DFT results

- Gd2GeO5 in P21/c, Ta substituting for Ge, 1 in 4: N12-SX computed maximum gap around the Fermi energy 5.049 eV, computed electronic gap between occupied and empty levels 0.000 eV
- Ti₂GaC (112̄0) in R3̄m, 9.1 Å film: r²SCAN near-Fermi-level density of states (DOS, window half-width ≈ 0.2 eV) 0.650 states/eV per atom
- Y2OS2 in P21/c, (001) surface, 6.7 Å film: GGA-PBEsol electron affinity χ 3.57 eV
- Y₂RuNiGa₄ in Amm2, substitutional La on the Y site (next to 10 Ga and 3 Ni), 1 in 8: r²SCAN energy of substitution 0.44 eV
- RbKPb₂As₂ in P3m1: HSE computed maximum gap around the Fermi energy 0.650 eV, computed electronic gap between occupied and empty levels 0.650 eV
- Sc₈BiSb₅ in I4̄: HSE near-Fermi-level density of states (DOS, window half-width ≈ 0.4 eV) 0.814 states/eV per atom
- BaLaCuS₃ (0 1 0) in P2₁/m, 6.1 Å film: BEEF-vdW (remark: doubtful: the result may have an error that comes from the set-up or the analysis) electron affinity χ 3.09 eV
- Hf₂TiSe₃Te₃ in P3m1: DFT-LDA (remark: doubtful) near-Fermi-level density of states (DOS, window half-width ≈ 0.4 eV) 0.307 states/eV per atom